First-principles data

crystal; space group; method; shear modulus of elasticity [GPa]; Young's modulus of elasticity [GPa]
Cu₂AlSe₃; Cc, monoclinic; r2SCAN+rVV10; 23; 63